Simulation summary

GeSiC in I4̄m2 by r2SCAN -> density of states within about 0.4 eV of the Fermi level 0.109 states/eV per atom
Ca2Cu7Al3 in P2/m, Si substituting for Al (next to 2 Al and 6 Cu), 1 in 6 by HSE06 -> density of states within about 0.4 eV of the Fermi level 0.340 states/eV per atom
Ag₂FeCuAs₂O₈ in P4̄ by LDA -> density of states within about 0.4 eV of the Fermi level 0.379 states/eV per atom, spin polarisation near the Fermi level -44.03 %, largest spin moment on one atom 3.717 μB
Sc₈GeAs₅ in I4̄ by TM -> density of states within about 0.4 eV of the Fermi level 0.859 states/eV per atom
Ir₂Si in Pnma, copper substitutional on silicon, 25% Cu doping by v2-sregTM -> density of states within about 0.4 eV of the Fermi level 0.602 states/eV per atom
Ta4Nb4CN3 in P3m1, W substituting for Ta (site 2 of 4), 1 in 16 by r2SCAN+SOC -> density of states within about 0.4 eV of the Fermi level 0.400 states/eV per atom
Hf₃Zr₂TaN₆ in P3m1, oxygen substitutional on nitrogen (site 5 of 6), substituted fraction x = 1/24 by PBEsol -> density of states within about 0.4 eV of the Fermi level 0.288 states/eV per atom
ordered W₀.₈Mo₀.₂GeSi in P1, aluminum substitutional on germanium (next to 2 Ge, 3 Si and 5 W), substituted fraction x = 1/10 by PBEsol -> density of states within about 0.4 eV of the Fermi level 0.218 states/eV per atom